compound, space group, system, theory, remark, ΔE_sub [eV]
Al2CuNb, P4/mmm, "point defect Pd_Cu, 1 in 8", MACE-MPA-0 (machine-learned potential), -, -0.76
Ca2PbBr6, -, "S substituting for Br (next to 1 Ca and 2 Pb) in a sheet, 1 in 18", DFT-PBEsol, -, 2.45
Au2InNi2, C2/c, "point defect Ag_Au (next to 2 Au, 2 In and 6 Ni), 1 in 12", DFT-HSE06, -, 0.31
Ti3WSi8, C222, "In substituting for Si (next to 9 Si, 4 Ti and 1 W), 1 in 16", DFT (LDA), doubtful: it includes the strain energy of another functional's geometry, 1.68